According to HSE06+SOC, LaP₅ (P2₁/m) has a thermoelectric power of the undoped crystal along its least conducting principal axis at 300 K of -524 μV/K, a thermoelectric power of the undoped crystal along its least conducting principal axis at 600 K of -370 μV/K and a thermoelectric power of the undoped crystal along its least conducting principal axis at 900 K of -290 μV/K.
At the DFT-HSE06 level, NASICON-type CaTi₄P₆O₂₄ shows an optical permittivity ε_opt of 3.26, a refr. index of 1.81, a birefringence Δn of 0.003, a below-bandgap Fresnel reflectance of 0.082 and an optical polarizability of 46.1 Å³ per formula unit.
At the DFT-r2SCAN level, FeCaBaN₂ (C2/m) shows a Ba RMS displacement per axis at 0 K of 0.038 angstrom, a Ca RMS displacement per axis at 0 K of 0.050 angstrom, a Fe RMS displacement per axis at 0 K of 0.043 angstrom and a N RMS displacement per axis at 0 K of 0.062 angstrom.
According to DFT-r2SCAN, V₄SiTe₄S₄ (F4̄3m) (remark: may be too low, without LO-TO splitting) has a maximum phonon wavenumber of 417 cm^-1.